At the RPBE on rescaled rev-vdW-DF2 geometries level, Pt in place of one Ti atom 0.8 Å below the Si/Ti-terminated TiSi(210) surface (axes b < c < a) (remark: the same calculation in rev-vdW-DF2 missed its lab check on pure metals) shows an energy to replace one titanium atom with platinum using the elemental solids as reservoirs of 0.58 eV and a seg. energy (ref. like site at depth 5.1 Å, negative favors this site) of -1.06 eV.
According to rev-vdW-DF2, Ti_Ta in ε-TaN(101̄1) (N termination, site depth 3.7 Å) (remark: this method missed its lab check on pure metals) has an energy to replace one tantalum atom with titanium using the elemental solids as reservoirs of -1.03 eV.
At the rev-vdW-DF2 level, a single S_Si substitution 5.4 Å below the Si-terminated (021) surface of C49-TiSi₂ (axes a < c < b) (remark: this method missed its lab check on pure metals; the real surface would probably be partly covered by its own adatoms) shows a substitution energy ΔE_sub (S reservoir: H₂S gas minus H₂, Si reservoir: solid Si) of 0.17 eV.
At the RPBE on rescaled rev-vdW-DF2 geometries level, Ru substituting for one Ti atom 4.2 Å below the (100) surface of TiN (remark: the same calculation in rev-vdW-DF2 missed its lab check on pure metals) shows an energy to replace one titanium atom with ruthenium using the elemental solids as reservoirs of 5.09 eV.